the reaction Ru(acac)2(CO)2(g) + 2 Al(CH3)3(g) → Ru(s) + 2 Al(acac)(CH3)2(g) + 3/4 Hacac(g) + 1/4 CO2(g) (Hacac: acetylacetone (enol), acac: acetylacetonate) was studied in ωB97M(2) with measured sublimation enthalpies (remark: the same calculation in ωB97M-V missed its lab check), where its reaction enthalpy ΔH at T = 298 K equals -4.17 eV.
Within CCSD(T) with measured sublimation enthalpies, the reaction IrH(PF3)4(g) + 23/3 NH3(g) → Ir(s) + 23/6 N2(g) + 4 PH3(g) + 12 HF(g) is found to have a reaction enthalpy ΔH at T = 298 K of 11.62 eV.
the reaction of MoO2I2 gas with 2 SiH4 gas to form solid molybdenum, 2 SiO(g), 3 H2(g) and 2 HI(g) was studied in ωB97M(2) with measured sublimation enthalpies (remark: the same calculation in ωB97M-V missed its lab check), where its reaction enthalpy ΔH at T = 298 K equals 2.45 eV.
Within CCSD(T) with measured sublimation enthalpies, the reaction RhH(CO)4(g) + 9/4 O2(g) → Rh(s) + 4 CO2(g) + 1/2 H2O(g) is found to have a reaction enthalpy ΔH at T = 298 K of -11.86 eV.
Within CCSD(T) with measured sublimation enthalpies and rev-vdW-DF2's formation energy of the solid, the reaction NbI5(g) + 2 SiHCl3(g) + 9/2 H2(g) → NbSi2(s) + 6 HCl(g) + 5 HI(g) is found to have a reaction enthalpy ΔH at T = 298 K of 5.04 eV.